First-principles data

Nb2TaZrN4 in P3m1, #156 by PBEsol -> volume 10.7 Å³/atom
Cr2SrP2 in Cccm, #66 by PBE -> magnetic moment 0.00 μB/atom
AlB3As4 in Imm2, #44, at 4.5 GPa by LDA -> density of states within about 0.4 eV of the Fermi level 0.152 states/eV per atom
MnMgS2 in P-4m2, #115 by SevenNet-0+D3(BJ) (machine-learned potential) -> shear modulus (Hill average) 17.11 GPa, Young's modulus (Hill average) 46.79 GPa, highest zone-centre vibration of the computed cell 335.7 cm⁻¹, Poisson's ratio (Hill average) 0.367, longitudinal speed of sound in a polycrystal 5.424 km/s, transverse speed of sound in a polycrystal 2.486 km/s
ordered In0.25Ga0.25Al0.5N in P-42m, #111 by GW (G0W0@PBE) -> calculated band gap 3.07 eV
Ag4Ni3 in I4/mmm, #139 by MACE-MPA-0 (machine-learned potential) -> lowest optical phonon at the zone centre (negative if imaginary) 51.47 cm⁻¹
ordered PdTe0.5Se1.5 in Pc, #7, -4.5% biaxial strain in the (001) plane by rev-vdW-DF2 -> volume 21.8 Å³/atom
Pb2ZrTiO6 in Fm-3m by vdW-DF (remark: doubtful) -> hole mass (harmonic mean over directions) 1.692 m_e